compound & symmetry & system & functional & remark & result \\
\hline
alpha-quartz silicon(IV) oxide & P3221 & Sn-P pair (Sn(Si)–P(Si)), charge +1, atom: P with 4 O at 1.52 to 1.54 Å, part of the defect & PBEsol ΔSCF on r2SCAN geometries & such values missed their lab check, which had only other elements & core-level P 2p binding-energy shift (relative to P on Si's site at charge +1) -0.34 eV \\
m-HfO2 (-111) slab in vacuum (P21/c, 6 cation layers) & - & bare, doped with 2 Nd for Hf and 1 O vacancy per 44 Å² cell, dopants in the outermost cation layer & r2SCAN+rVV10 & not checked against measurements; the k-mesh can miss a band edge; 4f levels left out & ionisation energy (face near the dopants) 5.43 eV; ionisation energy (far face) 6.84 eV; electron affinity (face near the dopants) 1.56 eV; electron affinity (far face) 2.97 eV; computed band gap (counting any surface states) 3.88 eV \\